Simulation summary

crystal, space group, case, functional, remark, result
atomic O adsorbed on Si-terminated tetragonal WSi2(112) precovered with 9.6 O per nm², -, 1.24 nm² cell, rev-vdW-DF2, this method missed its lab check on clean surfaces; the surface itself rearranges; the layer rearranges into a lower form than its reference; the layer has a lower arrangement that the search missed; the search may have missed a lower arrangement of the layer; may include a further rebuilding of the surface, formation energy ΔEf with respect to gaseous H2O and H2 -1.51 eV
Ge4SeS3, P-1, "interstitial Cu, an ordered alloy", DD-RSH-CAM, a lower state may be missing; this method missed its lab check, highest thermodynamically stable charge state 1 e; lowest thermodynamically stable charge state -1 e
gas-phase protolysis Ru(Me-amd)2(CO)2 + CH3OH → Ru(Me-amd)(CH3O)(CO)2 + HMe-amd, -, "HMe-amd: N,N'-dimethylacetamidine, Me-amd: N,N'-dimethylacetamidinate", PBE0-D3(BJ)//ωB97X-D3(BJ) (ωB97X-V for some structures), the same calculation in ωB97M-V missed its lab check on transition metals' reaction enthalpies, ΔrH(298 K) 109.6 kJ mol⁻¹
reaction Ru(EtCp)2(g) + Al(CH3)3(g) → RuAl(s) + 14/3 CH3CCH(g) + 11/12 C2H4(g) + 7/6 CH4(g), -, -, CCSD(T) with measured sublimation enthalpies and rev-vdW-DF2's formation energy of the solid, -, enthalpy change of the reaction at 298 K 6.93 eV
GaSb, "F-43m, No. 216", "PKA on the Ga sublattice, one 7.57 eV recoil event along [0.27 -0.77 1] in a 144-atom cell at 0 K, 4-fold coordinated by Sb, launched 48° from the vector to a bonded neighbour, initial line of flight passing 1.1 Å from the Ga atom 4.2 Å ahead", DFT-r2SCAN, not checked against measurements, stored energy E_stored of the displacement damage after structural relaxation 4.08 eV
beta-Ga2O3, C2/m, "Al on Ga's site next to Be on Ga's site, charge 0, spin 1/2, on the Ga site with 4 O at a mean 1.84 Å and the Ga site with 6 O at a mean 2.00 Å, about C1 symmetry, nucleus: O with 1 Be at 2.01 Å and 2 Ga at 2.08 Å, with the most spin", DFT-HSE06, -, p-orbital spin population in the atom's PAW sphere 0.725 electrons
a shorted capacitor of polar (Pca21) Hf0.5Zr0.5O2 (111) between Pt(111) electrodes, -, "6 cation planes thick, ordered alloy, fcc Pt strained to fit the film, abrupt single-domain model, polarization counted from cubic fluorite, with 1/2 O removed and 1/2 N added for each outermost cation at its top interface, at the bottom electrode", RPBE on r²SCAN+rVV10 geometries, the same calculation in r2SCAN+rVV10 missed its lab check; an electrode reconstructed; includes any change in the interface's bonding, ΔφBn on switching P from pointing toward the electrode to pointing away from it 0.06 eV
monoclinic HfO2, "P21/c, No. 14", "nearest-neighbor Zr_Hf–Sn_Hf pair, charge -1, spin 1/2, about C1 symmetry, nucleus: O with 3 Hf at 2.10 to 2.21 Å and 1 Sn at 2.35 Å, 2.35 Å from the atom with the most spin", DD-PBE0 on HSE06 geometries, this charge is never the stable one, ¹⁷O isotropic hyperfine coupling constant -60.5 MHz; ¹⁷O dipolar hyperfine coupling T (A∥ = a_iso + 2T) -6.17 MHz; nuclear quadrupole coupling constant of ¹⁷O -1.41 MHz; ∫(ρ↑ − ρ↓) dV over the atom's Voronoi cell 0.056 electrons
the gas-phase protolysis Rh(CH3O)F5 + CH3OH → Rh(CH3O)2F4 + HF, -, -, ωB97X-D3(BJ), spin-contaminated; a ground state's spin is unsure, "bond length r(Rh–F) (reactant 1, reacting bond) 1.87 Å; Rh-F Mayer BO (reacting bond, reactant 1) 0.78; Rh partial charge in the first reactant (Hirshfeld scheme) 0.89 e"
Mo(PF3)5 adsorbed on Si-terminated Mo5Si3(110), -, -, rev-vdW-DF2, -, sum of net atomic Bader charges over the adsorbate -0.21 e; work function change upon adsorption at one adsorbate per 1.68 nm² 0.12 eV; highest unscaled harmonic adsorbate frequency ω_max 869 cm-1
ligand substitution [Al(H2O)6]³⁺ + C2H4NO2⁻ → [Al(C2H4NO2)(H2O)4]²⁺ + 2 H2O in water, -, "ligand, in any protonation state: glycinate", r²SCAN-D4/SMD//B3LYP-D4 with no outer waters, the same calculation in ωB97M-V/SMD missed its lab check; the method's mean absolute error on like measurements is 10.1 log units, log K for binding at 25 °C 19.1
"amorphous mixed oxide of indium, gallium and zinc in the atomic proportions 4:1:1", -, "O atom (bonded to 3 In and 1 Ga; 2.49 Å from the defect) at an O vacancy with one H 2.9 Å away (charge -1; as H on metal; the missing O was bonded to 3 In and 1 Zn; the metals nearest to the vacant site are In at 1.9 Å, In at 2.1 Å, Zn at 2.2 Å, In at 2.2 Å and In at 3.6 Å)", HSE06 on r²SCAN geometries, "such values missed their lab check; a learned potential made the glass; it may ionize in a larger cell; metals trap two of the electrons, and in HSE06 such forms are almost never as stable as charge +1", ¹⁷O quadrupolar coupling constant C_Q 2.35 MHz
"amorphous mixed oxide of indium, gallium and zinc in the atomic proportions 1:2:1", -, "O atom (bonded to 2 Ga and 1 Zn; 3.94 Å from the defect) at an O vacancy holding two H (charge +2; as one H on metal and a hydroxyl; the missing O was bonded to 2 Ga and 1 Zn; nearest metals Ga at 1.6 Å, Zn at 2.7 Å, Ga at 2.8 Å, Ga at 2.8 Å and Ga at 3.1 Å)", HSE06 on r²SCAN geometries, such values missed their lab check; a learned potential made the glass, ¹⁷O quadrupolar coupling constant C_Q 4.63 MHz
Ge on Zr's site in amorphous Ni50Zr50, -, mean over sites, PBEsol on r²SCAN geometries, not checked against measurements; a learned potential made the glass; some hops differ from the host atom's; only 1 site gave a value; sites were chosen for an easy hop of the host's atom, "vacancy binding energy, Eb, with a neighbouring Zr vacancy (positive if attractive) 0.06 eV"
bilayer of MoSiGeN4 (N-Ge-N-Mo-N-Si-N from the bottom) on WSi2N4 in AbBcBbA CaAbAaC stacking, -, "stacking listed bottom to top, anions in uppercase, layers strained to a common in-plane lattice constant", HSE06 on r²SCAN+rVV10 geometries, not checked against measurements, theoretical band-gap energy 1.33 eV
the gas-phase abstraction Mo((CH3)3CN)2Cl2 + SiH3 → Mo((CH3)3CN)2Cl + SiH3Cl, -, -, ωB97X-D3(BJ), -, entropy of reaction at 298 K and 1 bar 16.9 J/(mol K); ΔZPE of reaction 7.8 kJ mol⁻¹